a 5-layer stack of BN in Ab Bc Ca Ab Ca stacking (stacking written from the bottom layer up, anion sites capitalized) was studied in r2SCAN+rVV10 (remark: not checked against measurements), where its ΔV (electrostatic potential averaged over atomic sites, layer 5 − layer 4, counted from the bottom) equals -139.0 mV and its net electron transfer from layer 4 to the overlying layer 5 equals 3.29 ×10¹² cm⁻². Within r2SCAN+rVV10, 5-layer WSe2 with AbA BcB AbA CaC AbA stacking (stacking written from the bottom layer up, anion sites capitalized) (remark: not checked against measurements) is found to have a ΔV (electrostatic potential averaged over atomic sites, layer 5 − layer 4, counted from the bottom) of -53.7 mV and a net electron transfer from layer 4 to the overlying layer 5 of 1.52 ×10¹² cm⁻². 5-ML MoS2 with AbA/BaB/AcA/CbC/BcB interlayer registry (stacking written from the bottom layer up, anion sites capitalized) was studied in r2SCAN+rVV10 (remark: not checked against measurements), where its ΔV (electrostatic potential averaged over atomic sites, layer 5 − layer 4, counted from the bottom) equals -8.7 mV and its net electron transfer from layer 4 to the overlying layer 5 equals 0.05 ×10¹² cm⁻².